The initial uptake of Hf(NO3)4 with no inhibitor on bare Cu(111) vs. monoclinic ZrO2(-111) hydroxylated to 4.5 nm⁻² bridging OH (10 Pa precursor partial pressure) was studied in transition-state theory on optB88-vdW//r²SCAN+rVV10 (no better than guessing on published processes) (remark: r2SCAN+rVV10 missed its lab check on sticking probabilities; first steps on ideal surfaces, not a film's selectivity; this approach missed its lab check on selectivity; uptake on Cu(111) may be too high; uptake on ZrO2 may be too high), where its log10 of the uptake rate on Cu(111) over that on ZrO2 (150 °C) equals 0.0, its log10 of the uptake rate on Cu(111) over that on ZrO2 (250 °C) equals 0.0 and its log10 of the uptake rate on Cu(111) over that on ZrO2 (350 °C) equals 0.0.